Calculated properties

PBEsol predicts that ordered Ba0.5Sr0.5HfO3 (space group R3, rhombohedral) (at 10 GPa) has a volume of 14.0 Å³ per atom.

LDA predicts that GeSSe (space group P3m1, trigonal) (in the HfSSe lattice) (remark: doubtful: the gap is so narrow that the bands may be crossed or inverted) has a calculated smallest direct gap of 0.248 eV.

optB88-vdW gives GeSc2Te4 (space group R3m, rhombohedral) a volume of 30.0 Å³ per atom.

PBEsol predicts that lautite (CuAsS) has a bulk modulus of 79 GPa.

PBEsol+DMFT gives W3VCN (space group Imm2, orthorhombic) (-1.5% biaxial strain parallel to (010)) a largest lasting moment of a d shell in the paramagnet of 0.167 μB, a largest instantaneous moment of a d shell of 1.780 μB and a mass enhancement of the quasiparticles of 1.107.

r2SCAN+rVV10 predicts that SnBi2Se2Te2 (space group R3m, rhombohedral) (-1.6% biaxial strain parallel to (0001)) has a volume of 30.9 Å³ per atom.

PET-OMAD-S+D3(BJ) (machine-learned potential) predicts that HfZrTiS6 (hafnium zirconium titanium sulfide) (space group Cm, monoclinic) (+2.4% strain applied along the [010] axis) has a volume of 19.5 Å³ per atom.

r2SCAN gives CuSb2 (copper antimonide) (space group Pnnm, orthorhombic) a lattice constant a of 5.279 Å, a lattice constant b of 6.495 Å, a lattice constant c of 4.047 Å, a density of 7.349 g/cm³, a mean distance to the nearest neighbour of 2.630 Å and a mean distance from Cu to its 6 nearest neighbours of 2.651 Å.

PBEsol gives AuAg4Sn (space group Pm) a density of states within about 0.4 eV of the Fermi level of 0.272 states/eV per atom.

r2SCAN predicts that intermetallic LaPtZn (space group P-6m2, hexagonal) has a lowest optical phonon at the zone centre (negative if imaginary) of 68.21 cm⁻¹.

HSE06 predicts that Mg2ZnS3 (magnesium zinc sulfide) (space group Cc, monoclinic) (in the Mg2ZnSe3 lattice) has a lowest optical phonon at the zone centre (negative if imaginary) of 87.12 cm⁻¹.

r2SCAN predicts that intermetallic MgHg3RhNi (space group C2/m, monoclinic) (at 12 GPa) (remark: without LO-TO splitting) has a highest zone-center phonon of 371 cm⁻¹.